compound; case; method; remark; result
CH₃C(CH₂)N + O → CH₃C(CH)N + OH reaction with all species adsorbed on Co(0001); -; harmonic transition-state theory on r2SCAN+rVV10//rev-vdW-DF2; the same calculation in rev-vdW-DF2 missed its lab check on barriers; "log10 of the forward rate constant in s⁻¹ (200 °C, per site at unit coverages) 3.0; log10 of the forward rate constant in s⁻¹ (300 °C, per site at unit coverages) 4.8; log10 of the forward rate constant in s⁻¹ (400 °C, per site at unit coverages) 6.1; log10 of the backward rate constant in s⁻¹ (300 °C, per site at unit coverages) 6.6"
the reaction Al(C2H5)3* → Al(C2H5)2* + C2H5* on Al-terminated RuAl(100); -; harmonic transition-state theory on optB88-vdW//rev-vdW-DF2; the same calculation in rev-vdW-DF2 missed its lab check on barriers; "log10 of the forward rate constant in s⁻¹ (200 °C) 5.9; log10 of the forward rate constant in s⁻¹ (300 °C) 7.2; log10 of the forward rate constant in s⁻¹ (400 °C) 8.2; log10 of the backward rate constant in s⁻¹ (300 °C, per site at unit coverages) 8.1; log10 of the reaction probability per collision from the gas (300 °C) 0.0"
conversion of adsorbed Ti(NH₃)Cl₄ to adsorbed Ti(HCl)(NH₂)Cl₃ on the N/Ti-terminated TiN(100) surface; -; harmonic transition-state theory on RPBE//rev-vdW-DF2; -; "log10 of the forward rate constant in s⁻¹ (200 °C) -2.4; log10 of the forward rate constant in s⁻¹ (300 °C) 0.1; log10 of the forward rate constant in s⁻¹ (400 °C) 1.9; log10 of the backward rate constant in s⁻¹ (300 °C) 10.0"
CHCO* dissociation into CH* and CO* on Rh(111); -; harmonic transition-state theory on rev-vdW-DF2; this method missed its lab check on barriers; "log10 of the forward rate constant in s⁻¹ (200 °C) 11.0; log10 of the forward rate constant in s⁻¹ (300 °C) 11.4; log10 of the forward rate constant in s⁻¹ (400 °C) 11.7; log10 of the backward rate constant in s⁻¹ (300 °C, per site at unit coverages) 0.7"
Langmuir–Hinshelwood reaction of Ta(NH)Cl₄* with H* yielding Ta(NH)Cl₃* and HCl* on N-terminated epsilon-TaN(101̄1); -; harmonic transition-state theory on optB88-vdW//rev-vdW-DF2; "the same calculation in rev-vdW-DF2 missed its lab check on barriers; a bond is so stretched that an adsorbate may be little more than its pieces; the barrier may be far too high, as the path may not begin at the reactant's lowest pose; only an estimate, as no saddle converged; a reactant or product has no intact minimum"; "log10 of the forward rate constant in s⁻¹ (200 °C, per site at unit coverages) -13.2; log10 of the forward rate constant in s⁻¹ (300 °C, per site at unit coverages) -8.6; log10 of the forward rate constant in s⁻¹ (400 °C, per site at unit coverages) -5.4"
MoO₂Cl₂ + B → MoO₂Cl + BCl reaction with all species adsorbed on Mo(321); -; harmonic transition-state theory on r2SCAN+rVV10//rev-vdW-DF2; "the same calculation in rev-vdW-DF2 missed its lab check on barriers; only an estimate, as no saddle converged"; "log10 of the forward rate constant in s⁻¹ (200 °C, per site at unit coverages) -0.5; log10 of the forward rate constant in s⁻¹ (300 °C, per site at unit coverages) 2.0; log10 of the forward rate constant in s⁻¹ (400 °C, per site at unit coverages) 3.7; log10 of the backward rate constant in s⁻¹ (300 °C, per site at unit coverages) 3.4"
PH₂(ads) → PH(ads) + H(ads) on Si-terminated CoSi₂(111); -; harmonic transition-state theory on rev-vdW-DF2; "this method missed its lab check on barriers; the barrier may be too low, as DFT didn't follow the whole path"; "log10 of the forward rate constant in s⁻¹ (200 °C) 8.6; log10 of the forward rate constant in s⁻¹ (300 °C) 9.4; log10 of the forward rate constant in s⁻¹ (400 °C) 10.0; log10 of the backward rate constant in s⁻¹ (300 °C, per site at unit coverages) 7.1"
reaction Ru(cyclo[C(CH2CH3)CCHCHCH])(dmpd)* → Ru(dmpd)* + cyclo[C(CH2CH3)CCHCHCH]* on Ru(10-15); dmpd: 2,4-dimethylpentadienyl; harmonic transition-state theory on rev-vdW-DF2; this method missed its lab check on barriers; "log10 of the forward rate constant in s⁻¹ (200 °C) 3.3; log10 of the forward rate constant in s⁻¹ (300 °C) 5.1; log10 of the forward rate constant in s⁻¹ (400 °C) 6.4; log10 of the backward rate constant in s⁻¹ (300 °C, per site at unit coverages) 0.5"
SiH₂Br(ads) → SiH₂(ads) + Br(ads) on Si-terminated NbSi₂(101̄2); -; harmonic transition-state theory on RPBE//rev-vdW-DF2; no saddle, as the path falls straight to the products; "log10 of the forward rate constant in s⁻¹ (200 °C) 9.6; log10 of the forward rate constant in s⁻¹ (300 °C) 10.2; log10 of the forward rate constant in s⁻¹ (400 °C) 10.5; log10 of the backward rate constant in s⁻¹ (300 °C, per site at unit coverages) 5.4"
reaction Sc(Me-amd)Cp2* → ScCp2* + Me-amd* on Al/Sc-terminated Al3Sc(111); Me-amd: N,N'-dimethylacetamidinate; harmonic transition-state theory on r2SCAN+rVV10//rev-vdW-DF2; "the same calculation in rev-vdW-DF2 missed its lab check on barriers; only an estimate, as no saddle converged"; "log10 of the forward rate constant in s⁻¹ (200 °C) 9.0; log10 of the forward rate constant in s⁻¹ (300 °C) 9.6; log10 of the forward rate constant in s⁻¹ (400 °C) 10.0; log10 of the backward rate constant in s⁻¹ (300 °C, per site at unit coverages) 6.3; log10 of the reaction probability per collision from the gas (300 °C) 0.0"
elementary step AlH(CH₃)* → Al(CH₃)* + H* on the Al-terminated (110) surface of γ-TiAl; -; harmonic transition-state theory on RPBE//rev-vdW-DF2; no saddle, as the path falls straight to the products; "log10 of the forward rate constant in s⁻¹ (200 °C) 11.7; log10 of the forward rate constant in s⁻¹ (300 °C) 11.9; log10 of the forward rate constant in s⁻¹ (400 °C) 12.0; log10 of the backward rate constant in s⁻¹ (300 °C, per site at unit coverages) 7.4"
surface reaction CCCCC(ads) → CCCC(ads) + C(ads) on Ni-terminated δ-Ni₂Si(100) (indexed with b < a < c); -; harmonic transition-state theory on optB88-vdW//rev-vdW-DF2; the same calculation in rev-vdW-DF2 missed its lab check on barriers; "log10 of the forward rate constant in s⁻¹ (200 °C) -3.3; log10 of the forward rate constant in s⁻¹ (300 °C) -0.4; log10 of the forward rate constant in s⁻¹ (400 °C) 1.6; log10 of the backward rate constant in s⁻¹ (300 °C, per site at unit coverages) 6.2"